First-principles data

r2SCAN gives a neutral Ag-site vacancy in AgCuAl3 (space group I4mm) (45-atom cell) an average outward displacement of the defect's nearest neighbors of -0.053 Å and a maximum change in position of a host atom of 0.110 Å. HSE06 predicts that Ge on the Si site (next to 5 Si, 4 V and 1 W) in TaV2W2Si10 (space group I4/mmm) (5% Ge) has a N(E) within ~0.4 eV of EF of 0.225 states/eV per atom. HSE06 gives neutral interstitial S in Cd7HgS7Se (space group R3m) (48-atom cell) a maximum change in position of a host atom of 0.972 Å. HSE06+D3(BJ) predicts that a freestanding sheet of SrThBr6 (space group Pmma) (2 layers) has a me* of 1.46 m_0. HSE06 predicts that CuAgZnSiSe2Te2 (space group C2) has an average volume per atom of 26 A^3/atom. PBEsol gives CsCNSe (space group Pnma) a calculated direct gap Eg,dir of 3.742 eV. When bulk Au2Al (phase not stated) is measured, the band gap is 0 eV (metallic, no gap). LDA gives an Au2Al(1 1 0) slab (space group Fm-3m) (17.0 Å film) a calculated Eg of 0.0 eV. MACE-MPA-0 (machine-learned potential) gives a ScTaN2(11-20) slab (space group P63/mmc) (7.6 Å film) an E_surf of 2.5 J/m^2. r2SCAN gives Zn on the Al site in K2H2AlOF5 (space group Cmcm) (1 in 4) a M_tot per cell of 1 μB and a maximum spin magnetic moment on a single atom of 0.273 μB. PET-OMAD-S (machine-learned potential) gives Tl on the In site in Ba3Pd7In2 (space group C2/m) (1 in 6) a substitutional energy of 0.6 eV. HSE06 predicts that a neutral W-site vacancy (site 1 of 3) in W3ReS2Se6 (space group Pm) (24-atom cell) has a N(E) within ~0.4 eV of EF of 0.340 states/eV per atom. HISS gives an orthorhombic MgSnN2(1 0 0) slab (14.8 Å film) (remark: doubtful: it includes the strain energy of another functional's geometry) an E_surf of 1.9 J/m^2.